According to HSE06, Li2AuSb in F-43m, no. 216 has a theoretical bandgap of 0.00 eV.
According to HSE06, K2Na2Zn3F10 in I4/mmm, no. 139 has a theoretical bandgap of 6.40 eV.
At the r²SCAN+U level, FeInIrO6 in P3, no. 143 shows a theoretical bandgap of 0.38 eV.
According to GGA-PBE, KBF4 in F-43m, no. 216 has a theoretical bandgap of 6.88 eV.
At the HSE06 level, Sr2CaAlO4F in Fmmm, no. 69 shows a theoretical bandgap of 6.07 eV.
According to HSEsol, SnSe in Pm-3m has a theoretical bandgap of 0.00 eV. Measurements on SnSe (orthorhombic distorted rocksalt) find a band gap of 0.9 eV.
According to HSEsol, NaAlS2 in Pmc21, no. 26 has a theoretical bandgap of 3.55 eV.
At the PBE0 level, K2NaInF6 in Fm-3m, no. 225 shows a theoretical bandgap of 8.42 eV.